Formula & Space group & Case & Functional & Remark & Result \\
\hline
LuMoO4Br & P-1 & -1.6% uniaxial strain along [001] & DD-RSH-CAM+SOC & - & calculated minimum direct band gap 4.381 eV \\
CuTaAl6 & P4/mmm & - & PBEsol+SOC & - & near-Fermi-level density of states (DOS, window half-width ≈ 0.2 eV) 0.524 states/eV per atom \\
SnO & Pmn21 & +1% biaxial strain in the (001) plane & r2SCAN+rVV10 & - & (001) out-of-plane strain -1.516 % \\
In5AlAs3Sb3 & P3m1 & - & PBEsol & without LO-TO splitting & top zone-centre optical mode 344 1/cm \\
r-boron nitride & R3m & at 1.5 GPa & r2SCAN+rVV10 & - & frequency of the lowest Γ-point optical mode (negative values denote imaginary frequencies) 754.2 1/cm \\
BiSCl & P3m1 & - & HSE06+D3 & without LO-TO splitting & top zone-centre optical mode 270 1/cm \\
Zr4Te4SSe3 & Cm & - & rVV10 & - & compression modulus 30 GPa \\
Sr3GeO & Imma & - & MACE-MPA-0 (machine-learned potential) & without LO-TO splitting & top zone-centre optical mode 309 1/cm \\
CuAgHgGeS4 & I-4 & - & HSE06 & - & conduction-band effective mass 0.15 m0 \\
InAl2N3 & P-3m1 & +2% uniaxial strain along [1-100] & r2SCAN & - & atomic volume 9.8 Å³/atom \\
BaAuP & I41md & on the lattice of BaAgP & r2SCAN & - & near-Fermi-level density of states (DOS, window half-width ≈ 0.2 eV) 0.039 states/eV per atom \\
RbKCa2As2 & P4mm & - & HSE06 & - & conduction-band effective mass 0.24 m0 \\